Simulation summary

At the PET-OMat-S (machine-learned potential) level, InGaPAs [R3m] (-0.75% uniaxial strain along [0001]) shows a lowest ω_opt(Γ) (< 0 if imaginary) of 51.60 cm⁻¹.
At the PET-OMat-S (machine-learned potential) level, 4H-SiC (-2.4% uniaxial strain along [0001]) shows a lowest ω_opt(Γ) (< 0 if imaginary) of 192.3 cm⁻¹.
According to PBE+D3(BJ), AlB5As6 [P-6m2] has a lowest ω_opt(Γ) (< 0 if imaginary) of -326.3 cm⁻¹.
According to DFT (PBEsol), BaCdC₂O₆ [R3̄m] has a lowest ω_opt(Γ) (< 0 if imaginary) of -117.1 cm⁻¹, an average high-frequency dielectric constant of 3.081, a static refractive index n(0) averaged over directions of 1.755 and a signed birefringence (n_ε − n_ω) of -0.220.